We ran hybrid DFT (HSE06) on a substitutional vanadium impurity at the silicon site complexed with a substitutional phosphorus impurity at the carbon site in 4H-carborundum (4H polytype, charge +1, spin 1/2, on the quasi-cubic site of C and the quasi-cubic site of Si, about Cs symmetry, nucleus: V with 4 C at 1.89 to 2.40 Å, 1 P at 2.31 Å and 1 Si at 2.63 Å, part of the defect and with the most spin) (remark: not checked against measurements) and found that its ⁵¹V quadrupolar coupling constant is 5.57 MHz and its quadrupolar asymmetry parameter ηQ is 0.37.